First-principles data

When monoclinic In2ZrSnF10 (No. 12) is calculated with PBEsol, the formation energy from the elements is -2.68 eV atom⁻¹. When orthorhombic TiMo2TaSi4 (No. 25) is calculated with HSE06 (remark: doubtful: it includes the strain energy of another functional's geometry), the formation energy from the elements is -0.34 eV atom⁻¹. When K6GaBAs4 (C2) is calculated with PBEsol, the formation energy from the elements is -0.32 eV atom⁻¹. We ran r2SCAN on tetragonal Sr2Pd2Ag (No. 127) and found that its formation energy from the elements is -0.47 eV atom⁻¹.